Computed values

Calculations on SrSO4 [I41/amd] with HSE06 yield a theoretical VBM–CBM gap of 7.59 eV. With HSE06, we obtain for Mn2As2O7 [C2] a theoretical VBM–CBM gap of 3.28 eV. Calculations on ordered BeTe0.25Se0.75 [Pmn21] with HSE06 yield a theoretical VBM–CBM gap of 3.70 eV. Calculations on Sc2GaAlO6 [P21/c] with HSE06+D3 yield a theoretical VBM–CBM gap of 6.75 eV.